crystal  space group  case  theory  remark  result
NaMn2SbS  P4mm, No. 99  -  r2SCAN meta-GGA  -  E_f -0.63 eV atom⁻¹
intermetallic BaRhPdPt3  P-6m2, No. 187  -  r2SCAN, for the best-conducting or the mean polarisation  above a zero of ε1 at 7.38 eV that is too damped to count  lowest plasmon energy for the most conductive or the average polarisation 22.73 eV
barium gallium tin selenide BaGa2SnSe6  P1, No. 1  -  r2SCAN meta-GGA  -  net magnetization 0.00 Bohr magnetons per atom
ThIr2BeB  I4mm  -  r2SCAN meta-GGA  -  atomic volume 15.2 Å³ per atom
lithium yttrium sulfide LiYS2  R-3m, No. 166  -  r2SCAN with independent particles and HSE06's gap, at 589 nm  -  birefringence at 589 nm (if below the direct band gap) 0.102; refractive index at 589 nm (for photon energies below the direct gap) 2.41
platinum indium sulfide Pt2InS3  P-3m1, No. 164  -  r2SCAN, for the best-conducting or the mean polarisation  -  lowest plasmon energy for the most conductive or the average polarisation 20.69 eV
cubic BAs  F-43m, No. 216  -  r2SCAN meta-GGA  -  E_f -0.10 eV atom⁻¹
Na3C  P-3  wavelength: 633, thickness: 10  r2SCAN+rVV10, from the optical spectrum  -  plasma frequency of the Drude term 4.90 eV